Formula; Space group; Case; Theory; Remark; Specific surface energy [J/m²]
orthorhombic LiRuO3; Pnma; (001)-oriented surface, 7.5 Å film; r2SCAN; -; 1.09
orthorhombic ScSbTe3; Pnma; (010)-oriented surface, 8.4 Å film; BEEF-vdW; doubtful: it includes the strain energy of another functional's geometry; 0.36
tetragonal Y3CBi; P4/mbm; (100)-oriented surface, 10.3 Å film; r2SCAN; -; 1.01
monoclinic GaAlBAs3; Cm; (010)-oriented surface, 7.5 Å film; WC; doubtful: it includes the strain energy of another functional's geometry; 0.76
trigonal ThCu2P2; P-3m1; (11-20)-oriented surface, 7.9 Å film; r2SCAN+SOC; doubtful: it includes the strain energy of another functional's geometry; 1.13
orthorhombic Nb3CN2; Immm; (001)-oriented surface, 9.4 Å film; PBEsol; -; 2.12
tetragonal Cr5Ir; P4/mmm; (110)-oriented surface, 4.0 Å film; PBEsol+SOC; doubtful; 3.09
monoclinic TaNi4Ga; C2/m; (100)-oriented surface, 4.2 Å film; HSE06; doubtful: it includes the strain energy of another functional's geometry; 1.93
SrPd4Si2; P42/mnm; (001) surface, 7.5 Å film; r2SCAN; -; 1.38
Mg4ZrAg5; P4/mmm; (110) surface, 4.5 Å film; PET-OMat-S (machine-learned potential); -; 0.88
K2HgSeTe; P21/m; (010) surface, 9.1 Å film; HSE06; -; 0.23
hexagonal Sc6Zr2Ag; P-62m; (10-10)-oriented surface, 7.3 Å film; PET-OMat-S (machine-learned potential); -; 1.32